Simulation summary

crystal, symmetry, case, functional, result
FeCoPd2P2 (iron cobalt palladium phosphide), #115, -, optB88-vdW, average DOS within approximately ±0.4 eV of the Fermi level 0.632 states/eV per atom
Ag3Cu2 intermetallic, #12, -, optB88-vdW, average DOS within approximately ±0.4 eV of the Fermi level 0.275 states/eV per atom
NiAuSn2 intermetallic, #164, -, LDA (VWN), average DOS within approximately ±0.4 eV of the Fermi level 0.466 states/eV per atom
ordered Hf0.5Ti0.5S0.25Se1.75, #156, "(0001) biaxial strain, ε∥ = +2%, ε⊥ = 0", rVV10, "average DOS within approximately ±0.4 eV of the Fermi level 0.329 states/eV per atom; strain energy Es 7.584 meV per atom; average in-plane normal stress (+ tensile, − compressive) 2.475 GPa"
Ti3Mo3C4N2, P4mm, on the lattice of Ti3Ta3C4N2, DFT-LDA, average DOS within approximately ±0.4 eV of the Fermi level 0.512 states/eV per atom
CaIn3Pd4 intermetallic, #229, -, r2SCAN meta-GGA, average DOS within approximately ±0.4 eV of the Fermi level 0.408 states/eV per atom; highest zone-center phonon frequency of the computed cell 238.8 1/cm
Hf4Sn2Bi3Sb3 (hafnium tin bismuth antimonide), #42, -, BEEF-vdW, average DOS within approximately ±0.4 eV of the Fermi level 0.427 states/eV per atom; excess enthalpy over a mechanical mixture of P-4m2 Hf2SnSb3 and P-4m2 Hf2SnBi3 31.90 meV per atom
VRuPt2 intermetallic, #123, -, DFT (PBEsol), average DOS within approximately ±0.4 eV of the Fermi level 0.981 states/eV per atom; spin polarisation near the Fermi level 18.97 %; maximum atom-resolved spin moment 0.395 Bohr magnetons